DFT results

Ti at a substitutional site in rhodium (Rh) (space group Fm-3m) was studied in r2SCAN, where its QTAIM atomic charge q(Ti) equals 1.55 e, its atomic magnetic moment of titanium equals 0.0 μ_B, its relaxation volume ΔV_rel equals 1.1 Å^3 and its minimum Ti-Rh distance equals 2.67 angstrom.
Within r²SCAN+rVV10, one Ti atom on free-standing single-layer 1H-MoS2 with a lone substitutional Nb on one Mo position (relaxed adsorption geometry) is found to have an electrons lost by Ti according to Bader charge analysis of 1.18 e, a Ti magnetic moment (Hirshfeld) of 2.14 μ_B, a M_tot of 3 μ_B, a minimum Ti–S distance of 2.41 angstrom and a minimum Ti–Nb distance of 3.04 angstrom.
Within r²SCAN on r²SCAN+rVV10 geometries, a Ti atom (in Cl3Ti; bonded to 3 Cl, and to Ru and 2 Al of the surface) of reacted TiCl4 (split into Cl3Ti (on Al and Ru) and Cl (on Al and Ru)) on pristine RuAl (110) facet (surface coverage 1.00 nm⁻²) (remark: other products may be lower) is found to have a Bader atomic charge q(Ti) in the electronic ground state of 1.58 e, a Ti Bader charge (core-hole state, incl. hole charge) of 1.24 e and an adsorbate Bader electron gain in the core-hole state (overstates charge transfer) of 1.21.
A pair made of H in an interstitial position and H in an interstitial position in anatase (titanium dioxide) (charge +2, atom: Ti with 6 O at 1.90 to 2.20 Å, 2.6 Å from the defect) was studied in r2SCAN, where its ground-state q_Bader(Ti) equals 2.33 e and its Ti Bader charge variation ΔQ with respect to the perfect lattice equals 0.00 e.